Calculated properties

| Formula | Space group | Case | Method | Remark | Result |
|---|---|---|---|---|---|
| ferroelectric lithium tantalate | - | substitutional strontium on the lithium site | HSE06 | a further charge may be stable; this method missed its lab check | most positive stable charge state 1 e; lowest stable charge state 0.00 e |
| Mo | Im-3m | Al-P pair (Al on Mo's site and P on Mo's site), 108-site supercell, 2.90 Å apart, on lattice sites 2.73 Å apart, sharing no host neighbours | RPBE on rescaled r2SCAN geometries | the same calculation in r2SCAN missed its lab check on indium's pairs in Cu and Ag | binding energy E$_{b}$ (positive values indicate an attractive interaction) -0.376 eV |
| reaction Al(CH3CH(CH2)CH3)(Cp)* → Al(CH3CH(CH2)CH3)* + (Cp)* on Al/Cu-terminated η2-CuAl(001) (axes b < c < a) | - | - | rev-vdW-DF2 | this method missed its lab check | intrinsic activation energy of the surface step, from the adsorbed reactant 0.04 eV |
| hexagonal lanthanum oxide | - | substitutional vanadium on the lanthanum site, +1 charge state, S = 1/2, symmetry close to Cs | DD-PBE0 on HSE06 geometries | - | spin population summed over all La atoms 0.01 electrons; spin population summed over all O atoms 0.05 electrons; spin population summed over all V atoms 0.94 electrons |
| the aqueous cleavage of the Al-N bond of AlCl2(H2O)-NH2 (a cluster model of AlN) by OH⁻ | - | 3 further explicit waters, etchant at 1 mol/L, hydrolysis | ωB97M-V/C-PCM//B3LYP-D4 | this method missed its lab check; the change with temperature is unreliable; the metal has fewer neighbors than in many solids, so may react far more easily than its film; the metal may hold too few waters; ωB97M-V's barriers on metals are below measured ones | log10 of the per-bond transition state theory rate in s⁻¹ at 80 °C in 1 M etchant 8.6 |
| O on N's site with added H near the interface of pseudomorphic Al0.25Ga0.75N on GaN(0001) | - | 3.4 Å into the Al0.25Ga0.75N from interface 1, the Ga face, (0001), of GaN against Al0.25Ga0.75N | r2SCAN | one site in one model; a metastable level in HSE06; the same calculation in HSE06 missed its lab check | E$_{t}$ − E$_{v}$ (+1/0), GaN 0.97 eV |
| monoclinic HfO$_{2}$(001) after amination, with bridge-bonded NH$_{2}$ at 3.8 nm⁻² and bridge-bonded OH at 3.8 nm⁻² | - | O atom (bonded to C) of intact adsorbed CO, adsorption density 0.95 nm⁻² | r2SCAN on r2SCAN+rVV10 geometries | the surface is metastable, as it has a lower form; less sure, as electrons probably drifted into a level that the hole pulls down | Q$_{Bader}$ of O (final state, incl. core-hole charge) -0.65 e; ΔN$_{Bader}$ of the adsorbate (core-hole state minus ground state, overestimates charge transfer) 0.57 |
| gaseous BMe2(NHMe2) | - | name: (dimethylamine)dimethylboron | ωB97M-V//ωB97X-D3(BJ) | not checked against measurements; the ion is at best metastable | adiabatic EA with the anion optimized to a complex of weakly interacting fragments -0.55 eV |
| antiferrodistortive strontium titanate | - | substitutional rhodium on the titanium site, total spin moment of 2 μB in the +1 charge state and 1 μB in the 0 charge state | HSE06 | the carrier changes its orbital on the way; depends on the cell's size; may include a distortion of the host itself; such barriers missed their lab check, and real ones can be far lower | E$_{b}$ (Marcus), electron capture, q = +1 0.69 eV; Marcus barrier for hole capture in charge state 0 0.00 eV |
| β-Si3N4 | P63/m | vacancy of N next to interstitial H, on the N site with 3 Si neighbours at a mean 1.74 Å, net spin 0 μB at charge 0 and 1 μB at charge -1, in a metastable form at charge 0 | r2SCAN | one charge is never the lowest (negative U) | mass-weighted atomic displacement between the relaxed 0 and -1 charge states 2.60 amu^½ Å; largest atomic displacement between the 0 and -1 charge states 0.58 angstrom |
| zinc-blende ZnSe | F-43m | Se on Zn's site, net spin 0 μB at charge 0 and 1 μB at charge -1 | r2SCAN | a lower electronic state was found; one vibration describes it poorly; such values missed their lab check | dimensionless Huang–Rhys coupling constant S for the defect relaxing in charge state 0 from its charge -1 geometry 78; effective phonon energy ħΩ in charge state 0, along the 0/-1 configuration coordinate 11 meV; effective phonon energy ħΩ in charge state -1, along the 0/-1 configuration coordinate 10 meV; PL FWHM (0 K, hole capture, initial charge -1) 0.21 eV |
| MFM capacitor at 0 V (ferroelectric: Pca21 Hf$_{0.5}$Zr$_{0.5}$O$_{2}$ (001), both electrodes: Si-terminated CoSi$_{2}$ (001)) | - | 8 cation planes thick, ordered alloy, fluorite-type CoSi2 strained to fit the film, abrupt single-domain model, polarization counted from cubic fluorite, with 1/2 H added for each outermost cation at its top interface, at the top electrode | PBEsol on r2SCAN+rVV10 geometries | the same calculation in r2SCAN+rVV10 missed its lab check; the electrode is strained by up to 5.1%; includes any change in the interface's bonding | electron barrier change ΔΦ$_{n}$ upon polarization switching (away from the electrode minus toward it) 0.30 eV |
| acac dissociation from adsorbed Al(acac)(CH$_{3}$) to Al(CH$_{3}$)* + acac* on Pt(111) | - | acac: acetylacetonate | rev-vdW-DF2 | this method missed its lab check; DFT didn't follow the whole path | intrinsic activation energy of the surface step, from the adsorbed reactant 1.47 eV |
| amorphous Ga2O3 | - | Ga atom (bonded to 5 O; 3.97 Å from the defect) at an O vacancy holding two H (charge +2; as one H on metal and a hydroxyl; the missing O was bonded to 3 Ga; nearest metals Ga at 1.8 Å, Ga at 1.8 Å, Ga at 2.3 Å, Ga at 2.9 Å and Ga at 3.3 Å) | r2SCAN | such values missed their lab check; a learned potential made the glass | ⁷¹Ga quadrupole coupling C_Q (eQV_zz/h) 19.4 MHz; EFG tensor asymmetry 0.20 |
| decomposition reaction W(CH$_{3}$)$_{6}$(g) → W(s) + 6CH$_{3}$(g) | - | - | CCSD(T) with measured sublimation enthalpies | - | ΔH$_{rxn}$(298 K) 6.26 eV |
| TaN | P-6m2 | Sb on N's site | RPBE on r2SCAN geometries | not checked against measurements | heat of solution of antimony (references: bulk Sb, N$_{2}$) 10.17 eV |